DFT results

crystal; case; theory; remark; valence band maximum below the vacuum level [eV]
CuF2; sheet; rSCAN; -; 8.0
As2Se3; sheet; DFT (PBE); -; 5.2
BiAs2SbSe3Te3; sheet; r2SCAN meta-GGA; doubtful; 5.4
MoO3; sheet, in-plane strain: -1.5%, biaxial; HSE06 hybrid DFT; -; 9.5
GeSe; sheet, +3% uniaxial strain along the shortest lattice vector; revTPSS; doubtful: the k-points may have missed a band edge, or a crossing of bands; 4.4
MgZnBr4; sheet; DFT-LDA; -; 7.2
SnSe2; sheet; RPBE; -; 6.0
CdF2; sheet, +3.2% uniaxial strain along a shortest lattice vector; PBE+D3; -; 8.7
InOCl; sheet; DFT (PBEsol); -; 7.7
As4Se3S3; sheet, +2% uniaxial strain along a shortest lattice vector; DFT (PBE); doubtful; 5.7
InS; sheet, in-plane strain: -1.5%, biaxial; MS2; -; 6.7
GeBiInTe4; sheet, -1.2% uniaxial strain along the shortest lattice vector; PW91; doubtful: the cells may differ in a second way, such as a distortion that only some of them made, so their differences needn't come from the stated change; 5.0